Simulation summary

Q: What does r2SCAN+rVV10 give for the reaction HfCp(NMe2)3 → Hf(C5H5)(NMe2)2* + NMe2* (HfCp(NMe2)3 = (cyclopentadienyl)tris(dimethylamido)hafnium) at a full inhibitor layer of HCOOH (bound by HCOOH → CHO2* + ½ H2; 7.6 per nm²), less one molecule per cell, on bare Ru(0001) (1.57 nm² cell) (remark: an unconfirmed saddle; the inhibitors move aside, over an unknown barrier)?
A: The Bader charge of the reacting Ru atom at the transition state is 0.07 e, the Bader charge of the reacting Hf atom at the transition state is 2.48 e and the Bader charge of the reacting N atom at the transition state is -1.12 e.